Computed values

Formula; System; Functional; Remark; Result
Al2O3(0001) (α phase, clean surface); "surface Al atom (bonded to 3 O, and to Cl of the adsorbate; 0.5 Å above the adsorbate-free surface's top heavy atom) beside reacted WOCl4 (split into Cl2OW (on Al and O) and 2 × Cl (on Al)), θ = 0.73 nm⁻²"; HSE06 ΔSCF on r2SCAN+rVV10 geometries; "its lab check passed, but had no case like this; other products may be lower"; Al 2p3/2 relative binding energy (substrate line set to zero) -0.62 eV
AlN(0001) with its top Al layer fully capped by OH and H2O in a 3:1 ratio; Al atom (bonded to 3 Cl, and to 3 O of the surface) of intact adsorbed AlCl3, θ = 1.00 nm⁻²; HSE06 ΔSCF on r2SCAN+rVV10 geometries; "its lab check passed, but had no case like this; the slab has an unscreened polarization field; the surface is metastable, as it has a lower form; the slab's own field lowers the top's lines by roughly 0.55 eV against the substrate's; a bond of the surface opens"; Al 2p3/2 relative binding energy (substrate line set to zero) 0.78 eV
bare Cu(111) slab; Al atom (bonded to C, and to 3 Cu of the surface) of intact adsorbed AlMe, θ = 1.14 nm⁻²; r2SCAN ΔSCF on r2SCAN+rVV10 geometries; not checked against measurements; "core-level Al 2p3/2 binding-energy shift (relative to Al bonded to C in gaseous AlMe, after adding the adsorbate-free surface's work function) -3.24 eV; initial-state part of the Al 2p3/2 shift (relative to Al bonded to C in gaseous AlMe, after adding the adsorbate-free surface's work function) 0.88 eV; final-state (screening) part of the Al 2p3/2 shift (relative to Al bonded to C in gaseous AlMe, after adding the adsorbate-free surface's work function) -4.12 eV"
amorphous SiO2 with 4.1 OH per nm²; Al atom (bonded to 3 O of the surface) of the adsorbed product of the step O-H* + (O)2AlMe* → (O)3Al* + CH4 (earlier: AlMe3 monomer binds at O-H and loses Me as CH4, then the grafted group loses Me as CH4 to another O-H), coverage 0.69 per nm²; HSE06 ΔSCF on r2SCAN+rVV10 geometries; "not checked against measurements; one small patch, and a learned potential made the glass; the surface is metastable, as it has a lower form; the product may have lower forms"; Al 2p3/2 chemical shift referenced to Al bonded to 3 C in trimethylaluminum (TMA) vapor 2.43 eV
bare W(110) slab; Al atom (bonded to 4 W of the surface) of the adsorbed product of the step AlMe* → Al* + Me* (earlier: AlMe3 monomer dissociates at its bond to Me, then the fragment gives Me to the face), θ = 0.88 nm⁻²; RPBE ΔSCF on r2SCAN+rVV10 geometries; "not checked against measurements; the product may have lower forms"; core-level Al 2p3/2 binding-energy shift (relative to Al bonded to 3 C in gaseous AlMe3, after adding the adsorbate-free surface's work function) -2.90 eV